Simulation summary

HSE predicts that a neutral Na-on-Ba antisite (site 1 of 2) in NaBa3Ta2O9 in P-3m1 (30-atom cell) has an electronic density of states near the Fermi level (within about 0.4 eV) of 0.523 states/eV per atom.
HSE predicts that Ti₅MoCu₂ in I4/mmm has an electronic density of states near the Fermi level (within about 0.4 eV) of 0.964 states/eV per atom.
GGA-PBEsol predicts that As substituting for Si in La2AlSi in Pmc21 (1 in 8) has an electronic density of states near the Fermi level (within about 0.4 eV) of 0.905 states/eV per atom.
r2SCAN+SOC gives Ba₈AuAg₃ in R3̄m an electronic density of states near the Fermi level (within about 0.4 eV) of 1.032 states/eV per atom.
r²SCAN gives Nb substituting for Hf in CaHfIr in P4/nmm (1 in 8) an electronic density of states near the Fermi level (within about 0.4 eV) of 0.852 states/eV per atom.
BEEF-vdW gives a neutral missing Ba atom (v(Ba)) in Ba₂Pd₄GaSb₃ in P4̄m2 (periodic cell with 30 atoms) an electronic density of states near the Fermi level (within about 0.4 eV) of 0.555 states/eV per atom.
HSE gives a B atom occupying a C lattice site (B(C)) (next to 3 Mo and 3 Ti) in Ti₅Mo₃C₂N₂ in C2 (1-in-6 replacement) an electronic density of states near the Fermi level (within about 0.4 eV) of 0.387 states/eV per atom.
LDA predicts that Y₃ZnAl₂ in P3̄m1 has an electronic density of states near the Fermi level (within about 0.4 eV) of 0.587 states/eV per atom.